{"compound": "Mg2PbS3", "system": "(11-20) surface slab, about 8 Å thick (on the ordered crystal's own axes), with Hg for the outermost Pb", "method": "optB86b-vdW", "ionisation energy [eV]": 6.03}
{"compound": "Hf2Co2Zn", "system": "(010) surface slab, about 10 Å thick (on the ordered crystal's own axes), with Cu for the outermost Co", "method": "DFT-PBEsol", "calculated bandgap [eV]": 0.00}
{"compound": "ScPdAuCu", "space_group": "I-4m2", "system": "Ni substitutional on Pd, 1 in 8", "method": "DFT-r2SCAN", "N(E) within ~0.4 eV of E_F [states/eV per atom]": 0.369}
{"compound": "eta-trimanganese dinitride", "system": "As substitutional on Mn (5-fold site), 1 in 24", "method": "HSE03", "cell spin magnetic moment [μB]": 5.022, "largest atomic spin magnetic moment [μB]": 3.885}
{"compound": "Cd2HgS2Te", "space_group": "Imm2", "system": "(010) facet, 12.9 Å film", "method": "TPSS", "ionisation energy [eV]": 5.04}
{"compound": "Mg2Rh", "space_group": "I4/mmm", "system": "(110) surface, 4.5 Å film", "method": "r2SCAN+rVV10", "remark": "doubtful: it includes the strain energy of another functional's geometry", "surface energy per unit area [J/m2]": 1.56}
{"compound": "Zr5Te6", "space_group": "P-3m1", "method": "MACE-MPA-0 (machine-learned potential)", "ΔH_f [eV/atom]": -0.93}
{"compound": "ε-molybdic anhydride", "method": "EV93", "calculated widest band gap in the vicinity of the Fermi level [eV]": 2.133, "calculated HOMO-LUMO gap [eV]": 2.133, "measured": "MoO3 (Pnma): optical gap 3.05 eV (approximate)"}
{"compound": "Sc3GaO6", "space_group": "Cmc2_1", "system": "Cd substitutional on Ga, 1 in 4", "method": "r2SCAN+D3(BJ)-ATM", "cell spin magnetic moment [μB]": 1, "largest atomic spin magnetic moment [μB]": 0.369}
{"compound": "CaMgSc4O8", "space_group": "R3m", "system": "Ba substituting for Ca, 1 in 4", "method": "r2SCAN0", "calculated widest band gap in the vicinity of the Fermi level [eV]": 6.354, "calculated HOMO-LUMO gap [eV]": 6.354}
{"compound": "BeZnSn2As4", "space_group": "I-42m", "system": "(100) facet, 8.7 Å film", "method": "PET-MAD-S 1.6 (machine-learned potential)", "surface energy per unit area [J/m2]": 0.99}
{"compound": "TaRhNi4", "space_group": "F-43m", "method": "rev-vdW-DF2", "volume [Å^3/atom]": 12.0}
{"compound": "HgInPSe", "space_group": "R3m", "method": "BEEF-vdW", "remark": "doubtful: it includes the strain energy of another functional's geometry", "ΔH_f [eV/atom]": -0.14}
{"compound": "Ba3SrAs", "space_group": "R-3m", "system": "K substituting for Ba, 1 in 21", "method": "vdW-DF-cx", "remark": "doubtful: it includes the strain energy of another functional's geometry", "ΔE_sub [eV]": 0.39}
{"compound": "Mg3Sc4Rh", "space_group": "P4/mmm", "system": "(110) facet, 11.5 Å film", "method": "DFT-HSE06", "remark": "doubtful", "work function [eV]": 3.49}
{"compound": "AuCu4In", "space_group": "F-43m", "system": "neutral Cu vacancy, 24-atom cell", "method": "LDA (VWN)", "N(E) within ~0.4 eV of E_F [states/eV per atom]": 0.335}
{"compound": "MgAuSb", "space_group": "I-4m2", "system": "neutral Au vacancy, under -2% of biaxial strain in the (001) plane, 24-atom cell, from the pure elements", "method": "OFR2", "energy of formation [eV]": 0.59}
{"compound": "CaHgO2", "space_group": "P63/mmc", "system": "(11-20) surface, 8.9 Å film", "method": "DFT-r2SCAN", "ionisation energy [eV]": 4.82}
{"compound": "15R-zinc monosulfide", "space_group": "R3m", "system": "(11-20) facet, 7.6 Å film", "method": "DFT-r2SCAN", "ionisation energy [eV]": 6.41, "measured": "ZnS (phase not stated): ionisation energy 7.6 eV"}
{"compound": "A15 Nb3Te", "system": "P substitutional on Te, 1 in 8", "method": "DFT-PBEsol", "N(E) within ~0.4 eV of E_F [states/eV per atom]": 0.491}
{"compound": "Au4Cu3In", "space_group": "C2/m", "system": "neutral antisite Au on the In sublattice, 32-atom cell", "method": "DFT-PBEsol", "remark": "doubtful: it relaxed to a cell whose proportions differ from the given one's by over 8%", "N(E) within ~0.4 eV of E_F [states/eV per atom]": 0.307}
{"compound": "CaAuZnGa2", "space_group": "Imm2", "system": "neutral antisite Au on the Ga sublattice (4-fold site), 25-atom cell, from the pure elements", "method": "WC", "remark": "doubtful: it includes the strain energy of another functional's geometry", "energy of formation [eV]": 0.03}
{"compound": "ordered CaPb2TeSe1.5S0.5", "space_group": "Pmmm", "method": "LAK", "volume [Å^3/atom]": 31.6}
{"compound": "WPt5", "space_group": "Cmmm", "system": "neutral W vacancy, 36-atom cell", "method": "r2SCAN+SOC", "N(E) within ~0.4 eV of E_F [states/eV per atom]": 0.838}
{"compound": "Y4NiRu3Ga", "space_group": "Cm", "method": "DFT-PBEsol", "N(E) within ~0.4 eV of E_F [states/eV per atom]": 0.769, "alloy formation enthalpy from the C2/m parent compounds Y4Ni4Ga and Y4Ru4Ga [meV per atom]": -18.37}
{"compound": "Ti2Rh", "space_group": "Cmcm", "system": "neutral Rh vacancy, 36-atom cell", "method": "BEEF-vdW", "N(E) within ~0.4 eV of E_F [states/eV per atom]": 0.982}
{"compound": "uranyl dichloride", "space_group": "R-3m", "method": "MGGAC", "hole effective mass (harmonic mean over directions) [m0]": 3.030}
{"compound": "ordered TaAs0.5P0.5", "space_group": "Cm", "method": "DFT-PBEsol", "volume [Å^3/atom]": 16.3}
{"compound": "CsCaSbCl6", "space_group": "P312", "system": "neutral Cl vacancy, 27-atom cell, from the pure elements", "method": "DFT-PBEsol", "energy of formation [eV]": 2.92}
{"compound": "CaAgAl6", "space_group": "P4/mmm", "system": "neutral antisite Al on the Ca sublattice, 32-atom cell", "method": "WC", "N(E) within ~0.4 eV of E_F [states/eV per atom]": 0.289}
{"compound": "Na2YTlBr6", "space_group": "R3", "system": "Co substitutional on Tl, 1 in 4", "method": "DFT-r2SCAN", "cell spin magnetic moment [μB]": 2, "largest atomic spin magnetic moment [μB]": 1.937}
{"compound": "zinc blende gallium mononitride", "system": "F substitutional on N, 1 in 16", "method": "DFT-PBEsol", "calculated widest band gap in the vicinity of the Fermi level [eV]": 0.984, "calculated HOMO-LUMO gap [eV]": 0.984, "measured": "undoped GaN (zincblende, F-43m): band gap 3.3 eV (0 K, direct)"}